1. IGZO (P2/m), N–vacancy complex (N_{O}–V_{O}), Ga and Zn ordered in rows, charge 0, spin 1/2, on the O site with 2 Ga and 2 Zn at a mean 1.99 Å and the O site with 2 Ga and 2 Zn at a mean 2.03 Å, about C1 symmetry, nucleus: Ga with 4 O at 1.90 to 2.07 Å, with the most spin: PBEsol on HSE06 geometries (remark: this charge is never the stable one; the isotropic part lacks core polarization) Fermi contact term for ⁶⁹Ga 1280 MHz, dipolar hyperfine coupling T(⁶⁹Ga) (A∥ = A_iso + 2T) 35.8 MHz